Within ωB97M-V//ωB97X-D3(BJ), the gas-phase dissociation Ni(PF3) → Ni + PF3 (remark: not checked against measurements; unsure, as CCSD(T) disagrees; the double hybrid and the other functionals disagree) is found to have a 0 K bond dissociation energy of 1.14 eV.

Within r²SCAN-D4//ωB97X-D3(BJ), the gas-phase dissociation PhCF3 → C7H4F3 (SMILES FC(F)(F)c1[c]cccc1) + H (parent molecule: trifluoromethylbenzene) (remark: not checked against measurements) is found to have a 0 K bond dissociation energy of 4.62 eV.

Within r²SCAN-D4//ωB97X-D3(BJ), the gas-phase dissociation Ir(iPr-amd)(CO) → Ir(iPr-amd) + CO (iPr-amd: N,N'-diisopropylacetamidinato) (remark: not checked against measurements) is found to have a 0 K bond dissociation energy of 3.58 eV.

Within ωB97M-V//ωB97X-D3(BJ), the gas-phase dissociation CH2=CHCN → C2H3 + CN (parent molecule: acrylonitrile) (remark: not checked against measurements) is found to have a 0 K bond dissociation energy of 5.91 eV.